PET-MAD-S 1.6 (machine-learned potential) run on L12 Sn3La (Pm-3m), under uniaxial strain of +1.5% in the [001] direction finished: E(ε) − E(0) = 0.890 meV/atom, stress along the uniaxial loading direction (positive for tension) = 0.632 GPa